First-principles data

Q: What does OFR2 give for GaMg2Zr (I4/mmm) (lattice fixed to that of ZrIn2Ga)?
A: The N(E) within ~0.2 eV of EF is 1.055 states/eV per atom and the mean carrier speed at the Fermi energy is 3.032 10⁵ m/s.